DFT results

[band-to-band tunnelling in the simulated diode, from HSE06-matched PBE bands] 1.55 µm of InP, doped to 1e15 cm⁻³: log10 of the tunnelling current at breakdown = -15.6 A/cm²
[r²SCAN] alpha-quartz-type gallium orthoarsenate (P3121): formation energy = -1.63 eV/atom [lab value: formation enthalpy = -240.6 kcal/mol (298 K)]
[the learned potential PET-MAD (on structures that it relaxed and DFT didn't)] sodium tetrafluoroaluminate (NaAlF4) (Cmcm), ion: Na, by: vacancy: migration barrier for Na by vacancies, by a learned potential = 0.28 eV, migration barrier for Na by vacancies in all three directions, by a learned potential = 3.32 eV
[r²SCAN+D4] AuOF (P212121): formation energy = -0.57 eV/atom
[r²SCAN] YPt2B (P6222): volume = 16.3 Å³/atom
[our DFT code (r²SCAN)] 4H-SiC, doped with 10^20.7 cm⁻³ Al and 10^19.8 cm⁻³ Ge, grown at 2200 °C with anion share 1: log10 of the holes per cm³ = 20.70, acceptor level = 0.160 eV, log10 of the solubility per cm³ = 20.65, supersaturation = 0.0480 eV
[r²SCAN+rVV10] BaPdAu (P63/mmc): magnetic moment = 0.00 μB/atom
[GGA-PBE] CsThOs4P4(001) surface (P4/mmm), another cut: surface energy = 0.44 J/m2
[r²SCAN] Tb2W2Si2C (C2/m): formation energy = -0.33 eV/atom
[GGA-PBE] BaPt2Ag2(112) surface (I4/mmm): work function = 4.07 eV
[HSE (25% exact exchange, 33% in cubic BN) defect energies in mass action] diamond (C), doped with 10^19.3 cm⁻³ B, grown at 1700 °C: log10 of the holes per cm³ = 17.57, supersaturation = -0.371 eV
[our DFT code (PBEsol)] HfO2: the (−111) surface of monoclinic HfO2 with 1 C, 1 O and 2 H added, structure 0e0fc9: energy from the start = -2.73 eV
[GGA-PBE] BaMo3P3 (P63/m): density = 5.68 g/cm³, energy above competing phases = 148 meV/atom, cohesive energy = 5.03 eV/atom, states at Fermi level = 0.74 per eV per atom
[r²SCAN+rVV10] Zr2TlC (P63/mmc), (10-12) surface: surface energy = 2.11 J/m2
[our DFT code (LDA)] In4PAs3 on Al3GaSb4 at +0% strain, cation first, with Ge–Ge pairs (remark: positive if it keeps its carrier in the second material): valence band offset = 0.432 eV, conduction band offset = -1.16 eV
[r²SCAN] Ag2NiO2 (C2/m): density = 8.52 g/cm³, energy above competing phases = 35 meV/atom, cohesive energy = 3.82 eV/atom, states at Fermi level = 0.30 per eV per atom
[DD-r²SCANH with spin-orbit coupling] NbBrCl (F-43m): calculated band gap = 2.69 eV
[our DFT code (r²SCAN)] crystal of silicon grown at 475 °C with boron impurities at a density of 10^17.1 cm⁻³: log10 of the holes per cm³ = 17.08, acceptor level = 0.0274 eV, log10 of the solubility per cm³ = 18.16, supersaturation = -0.186 eV
[VASP (PBEsol with hybrid band edges)] Mg-doped (10^16.2 cm⁻³) cubic GaN alloyed with 20% cubic AlN, grown at 1200 °C under 10^0 bar of hydrogen with an anion share of 1 and then annealed at 800 °C (remark: hydrogen from H2 or its compound with the anion, whichever gives it the lower chemical potential): acceptor level = 0.190 eV
[r²SCAN] Sr2Pd6Tl (C2/m), interstitial H: binding energy of one added H atom = 0.62 eV, volume that one added H atom takes up = 3.7 Å³, change of the cell's net moment with one H atom added = 0.00 μB
[r²SCAN] KCo2P2 (I4/mmm): density = 4.17 g/cm³, energy above competing phases = -86 meV/atom, cohesive energy = 3.99 eV/atom, states at Fermi level = 0.34 per eV per atom
[RPBE] PrRu2P2 (I4/mmm), (001) surface (remark: on (001), nearest to P): energy of N2's fragments side by side in RPBE = -0.68 eV
[r²SCAN+rVV10] CdP2H6Br2 (C2/m): magnetic moment = 0.00 μB/atom
[r²SCAN] Ca3Ni8Rh (R-3m): magnetic moment = 0.32 μB/atom